Calculations on Ti2FeCo3 [P-3m1] with r2SCAN yield a mean Bader charge (Ti) of 1.35 e, a mean Bader charge (Fe) of 0.11 e and a mean Bader charge (Co) of -0.94 e.